DFT results

| Formula | Symmetry | Functional | Theoretical band gap [eV] |
|---|---|---|---|
| Nb6CoRh | Pm-3 | DFT-HSE06 | 0.00 |
| Fe-Rh-In compound FeRh₂In | #225 | DFT-r2SCAN | 0.00 |